DFT results

Task: estimate the r²SCAN result for C54 TiSi$_{2}$ with S substituted on Si sites at the (113) twin boundary (areal solute density 1/0.72 nm⁻², indices referred to a cell with a < b < c) (remark: not checked against measurements).
Answer: segregation energy from a substitutional site in bulk TiSi2 (negative if bound) (most stable site) -0.32 eV

Task: estimate the r²SCAN result for C substituting for Si at the coherent interface of C54 TiSi2(001) with O-terminated α-quartz SiO2(0001) (substituting for Si 1.1 Å from the interface plane, one solute atom per 0.59 nm², matched at 1:1 surface cells, rotated by 0.1°, SiO2 strained by -2.9% and -3.4%, with a the shortest axis and c the longest) (remark: not checked against measurements; an idealized interface, with no sites tried inside the SiO2; the solute relaxes over 1 Å off that site).
Answer: segregation energy from a substitutional site in bulk TiSi2 (negative if bound) -1.46 eV

Task: estimate the r²SCAN result for Cl substituting for Ti at the metastable form of the coincidence interface of C54 TiSi2(001) with N-terminated wurtzite AlN(000-1) (substituting for Ti 1.1 Å from the interface plane, one solute atom per 0.79 nm², matched at 4:9 surface cells, rotated by 0.1°, AlN strained by 2.5% and 1.9%, with a the shortest axis and c the longest) (remark: not checked against measurements; an idealized interface, with no sites tried inside the AlN; the clean interface may be only metastable).
Answer: segregation energy from a substitutional site in bulk TiSi2 (negative if bound) -4.25 eV

Task: estimate the RPBE result for S substituting for Ti at the coincidence interface of C54 TiSi2(001) with Ru(0001) (area per solute atom 0.79 nm², surface unit cell ratio 1:3, rotation angle 29.9°, Ru strain 2% and 1.4%, axis convention a < b < c) (remark: not checked against measurements; an idealized interface, with no sites tried inside the Ru).
Answer: segregation energy from a substitutional site in bulk TiSi2 (negative if bound) (most stable site) -1.29 eV

Task: estimate the r²SCAN result for Cl substituting for Ti at the metastable form of the coincidence interface of C54 TiSi2(001) with N-terminated TiN(111) (substituting on the most open Ti site, one solute atom per 1.38 nm², matched at 7:19 surface cells, rotated by 4.2°, TiN strained by -3.1% and -3.6%, with a the shortest axis and c the longest) (remark: not checked against measurements; an idealized interface, with no sites tried inside the TiN; the clean interface may be only metastable).
Answer: segregation energy from a substitutional site in bulk TiSi2 (negative if bound) -1.95 eV

Q: What does r²SCAN give for B substituting for Si at the coincidence interface of C54 TiSi2(001) with Ta-terminated WC-type TaN(0001) (substituting on the most compressed Si site, one solute atom per 1.38 nm², matched at 7:19 surface cells, rotated by 4.2°, TaN strained by -1.2% and -1.8%, with a the shortest axis and c the longest) (remark: not checked against measurements; an idealized interface, with no sites tried inside the TaN; the host has moments that may be an artifact)?
A: The segregation energy from a substitutional site in bulk TiSi2 (negative if bound) is -0.47 eV.

Task: estimate the r²SCAN result for S substituting for Si at the coincidence interface of C54 TiSi2(001) with bcc Ta(110) (substituting for Si 1.1 Å from the interface plane, one solute atom per 1.18 nm², matched at 6:15 surface cells, rotated by 10.7°, Ta strained by 1.6% and 0.2%, with a the shortest axis and c the longest) (remark: not checked against measurements; an idealized interface, with no sites tried inside the Ta).
Answer: segregation energy from a substitutional site in bulk TiSi2 (negative if bound) -0.41 eV

Q: What does r²SCAN give for S substituting for Ti at the coincidence interface of C54 TiSi2(001) with Si-terminated 3C-SiC(111) (substituting for Ti 0.9 Å from the interface plane, one solute atom per 0.59 nm², matched at 3:7 surface cells, rotated by 10.7°, SiC strained by 1.6% and 1%, with a the shortest axis and c the longest) (remark: not checked against measurements; an idealized interface, with no sites tried inside the SiC; the solute relaxes over 1 Å off that site)?
A: The segregation energy from a substitutional site in bulk TiSi2 (negative if bound) is -2.11 eV.